Computed values

Mo4Al3 [Fmmm] was studied in BEEF-vdW, where its density of states within about 0.2 eV of the Fermi level equals 0.571 states/eV per atom.
Within optB88-vdW, Mn4FePtNi4 [P4mm] ((001) biaxial strain, ε = +0.8%) is found to have a density of states within about 0.2 eV of the Fermi level of 0.830 states/eV per atom, a spin polarisation near the Fermi level of -18.26 % and a largest spin moment on one atom of 3.396 μB.
Within DFT (PBEsol), Sc4Pt3Zn [P4/mmm] ((001) biaxial strain, ε = -0.8%) is found to have a density of states within about 0.2 eV of the Fermi level of 0.599 states/eV per atom and a mean in-plane stress, positive in tension of -1.598 GPa.
Within DFT-LDA, NbPd2 [Immm] is found to have a density of states within about 0.2 eV of the Fermi level of 0.629 states/eV per atom and a mean Fermi velocity of 5.394 10⁵ m/s.
Within WC, ZrTaSiGe [Pmmm] is found to have a density of states within about 0.2 eV of the Fermi level of 0.504 states/eV per atom and a mean Fermi velocity of 5.843 10⁵ m/s.
Within vdW-DF2, rock salt niobium monocarbide [Fm-3m] ([110]–[001] shear strain: +2.25%) (remark: doubtful: the differences between the cells may be largely numerical noise or rounding) is found to have a density of states within about 0.2 eV of the Fermi level of 0.409 states/eV per atom and a mean Fermi velocity of 7.318 10⁵ m/s.
GdHgGa [P63/mmc] (+2% uniaxial strain along [1-100]) was studied in DFT-LDA, where its density of states within about 0.2 eV of the Fermi level equals 0.779 states/eV per atom, its spin polarisation near the Fermi level equals -29.20 % and its largest spin moment on one atom equals 6.979 μB.
LaRuPtSi2 [P4/nmm] was studied in DFT-LDA, where its density of states within about 0.2 eV of the Fermi level equals 0.445 states/eV per atom.